HSE06@PBE gives LiBiO3 (R-3c) a calculated band-gap energy of 1.50 eV. Experiment gives LiBiO3 (Pccn) an optical gap of 1.7 eV (diffuse reflectance). MACE-MPA-0 (machine-learned potential) predicts that TiNbSi4 (Amm2) has a lowest zone-center optical phonon frequency (negative if imaginary) of 123.9 1/cm. LDA gives a two-dimensional (2D) nanosheet of Sn2SSe2Te a D(E) averaged from about 0.2 eV below to about 0.2 eV above EF of 0.245 states/eV per atom. MACE-MPA-0 (machine-learned potential) gives Sr2ZrFeO6 (Fm-3m) (+1.6% uniaxial strain along [110]) a cell volume per atom of 13.3 Å^3/atom. GW (G0W0 from PBE) gives Bi2O2Se (I4/mmm) (-1.6% uniaxial strain along [001]) a calculated band-gap energy of 1.05 eV. PBE+U predicts that alpha-VSO5 (#85) (spins alternating (100) planes) (remark: doubtful: it includes the strain energy of another functional's geometry) has a ΔE with respect to the FM-initialized state of -1.17 meV per V atom. PBEsol predicts that YAl2BO6 (R32) has a density of 4.388 g/cm³, a mean nearest-neighbour distance of 1.691 Å, a lattice parameter a of 4.900 Å, a cell length c of 13.63 Å and a ⟨dNN⟩ (Y site, 3-fold coordination) of 2.059 Å. PBEsol gives sodium lanthanum manganese oxide (NaLaMn2O6) (#123) (no spin) a cell volume per atom of 10.3 Å^3/atom. PET-MAD-S 1.6 (machine-learned potential) gives intermetallic IrCu3 (#65) (at 12 GPa) a cell volume per atom of 11.9 Å^3/atom. MACE-MPA-0 (machine-learned potential) gives MoSTe (#186) (remark: doubtful: it includes the strain energy of another functional's geometry) a ΔHf of -0.48 eV/atom. PBE+D2 gives MoSeTe (#6) (+1.6% biaxial strain in the (001) plane) an orientationally averaged effective hole mass (harmonic average) of 1.218 m0. PBEsol gives barium cobalt iron arsenide (BaCoFeAs2) (#119) (+2% biaxial strain in the (001) plane, other dimensions held) a mean nearest-neighbour distance of 2.536 Å, a shortest bond length from Ba to its first coordination sphere of 3.401 Å and a first-shell Ba bond distance (max.) of 3.941 Å. PBE predicts that intermetallic Re2CuGa (#123) has a D(E) averaged from about 0.2 eV below to about 0.2 eV above EF of 0.716 states/eV per atom and an average electron speed at the Fermi level of 4.837 10⁵ m/s. PET-OMAD-S (machine-learned potential) gives ScPS4 (#82) a second-order elastic constant C11 of 42.23 GPa, a second-order elastic constant C12 of 24.23 GPa, a second-order elastic constant C13 of 11.84 GPa, a second-order elastic constant C33 of 23.61 GPa and a second-order elastic constant C44 of 13.06 GPa. r2SCAN gives CoAgNi (P3m1) (-0.75% uniaxial strain along [0001]) (remark: doubtful) a D(E) averaged from about 0.4 eV below to about 0.4 eV above EF of 0.910 states/eV per atom and a max. atomic spin moment ms of 1.963 μ_B. LDA gives rocksalt MgO (+1.5% biaxial strain in the (111) plane) a lowest zone-center optical phonon frequency (negative if imaginary) of 383.9 1/cm, an average electronic part of the relative permittivity of 3.217, a mean long-wavelength refractive index of 1.794 and an optical birefringence (extraordinary minus ordinary) of -0.009. In experiments on unstrained MgO (NaCl type, Fm-3m), the electronic permittivity is 2.95 (infrared reflectivity oscillator fit). In experiments on unstrained MgO (periclase, Fm-3m), the refractive index is 1.74 (visible light).